Calculated properties

Within N12, the (100) surface of Cd2Zn3S4Se (space group I-4m2) (3.9 Å film) is found to have an electron affinity χ of 3.2 eV. Within r2SCAN, the (111) face of Rb2ReCl6 (space group Fm-3m, #225) (d_slab = 11.5 Å) (remark: not the ground state) is found to have an electron affinity χ of 3.9 eV. Within HSE06, the (010) face of Rb4Au2O (space group C2/m, #12) (d_slab = 6.5 Å) is found to have an electron affinity χ of 1.5 eV. Within r2SCAN, the (110) face of GaAlAsSb (space group Pmc21, #26) (d_slab = 14.4 Å) is found to have an electron affinity χ of 3.9 eV. Within r2SCAN+D3(BJ), V substituting for Ti in a sheet of TiS2I2 (1 in 8) is found to have an electron affinity χ of 5.0 eV. The (101) face of terbium oxytelluride (space group I4/mmm, #139) (d_slab = 3.7 Å) was studied in HSE03 (remark: doubtful: this k-mesh is coarse for a metal), where its electron affinity χ equals 1.6 eV. The (100) surface of CuNb2O6 (space group P-1) (10.9 Å film) was studied in r2SCAN+D3(BJ) (remark: not the ground state), where its electron affinity χ equals 5.3 eV. Within HSE06, the (010) face of Cs2GeSeTe (space group P21/m, #11) (d_slab = 8.8 Å) is found to have an electron affinity χ of 2.0 eV. Within BEEF-vdW, the (001) face of cadmium sulfide (space group P42/mnm, #136) (d_slab = 10.4 Å) is found to have an electron affinity χ of 4.5 eV. Experimentally, CdS (wurtzite, P63mc) has an electron affinity of 4.73 eV. The (100) surface of Ca3Ag2F8 (space group P2/m) (6.7 Å film) was studied in HSE06, where its electron affinity χ equals 3.1 eV. The (100) face of ordered Cd0.2Zn0.8S (space group Imm2, #44) (d_slab = 7.7 Å) was studied in HSEsol, where its electron affinity χ equals 3.5 eV. The (100) surface of CaPtH4 (space group Immm) (9.6 Å film) was studied in HISS+SOC, where its electron affinity χ equals 3.3 eV.